Computed values

Calculations on K2BaPu2O7 in I4/mmm with DFT-r2SCAN yield an average volume per atom of 17 Å^3/atom.

Calculations on CaCuMg6O8 in P4/mmm with DFT-r2SCAN yield an average volume per atom of 10 Å^3/atom.

With DFT-r2SCAN, we obtain for La5Mg2Al in I4/mmm an average volume per atom of 32 Å^3/atom.

Calculations on Ca2CuF6 in P42/mnm with DFT-r2SCAN yield an average volume per atom of 14 Å^3/atom.

Calculations on Gd2PtAl4Ge2 in I4/mmm with DFT-r2SCAN yield an average volume per atom of 19 Å^3/atom.

With DFT-r2SCAN, we obtain for HfNb2Mo3 in P4/mmm an average volume per atom of 17 Å^3/atom.

With r2SCAN+U+rVV10, we obtain for Al2TiBr8 in C2/c an average volume per atom of 31 Å^3/atom.

Calculations on SrAl3CmO7 in Cmm2 with DFT-r2SCAN yield an average volume per atom of 13 Å^3/atom.

Calculations on Hf3Ir2Zn3 in P-62m with DFT-r2SCAN yield an average volume per atom of 18 Å^3/atom.

With DFT-r2SCAN, we obtain for EuNiAl4Si2 in P4/mmm an average volume per atom of 17 Å^3/atom.

Calculations on Na3Pu3TaS8 in R-3m with DFT-r2SCAN yield an average volume per atom of 24 Å^3/atom.

With r2SCAN+rVV10, we obtain for CuGaSnSe4 in I-4 an average volume per atom of 25 Å^3/atom.

With r2SCAN+U, we obtain for Ba2CeMoO6 in I4/m an average volume per atom of 15 Å^3/atom.

Calculations on Y4Ir3Pd in P4/mmm with DFT-r2SCAN yield an average volume per atom of 20 Å^3/atom.

With DFT-r2SCAN, we obtain for LaPdZn6 in P4/mmm an average volume per atom of 18 Å^3/atom.

Calculations on Hf8Pd3In in P4/mmm with DFT-r2SCAN yield an average volume per atom of 20 Å^3/atom.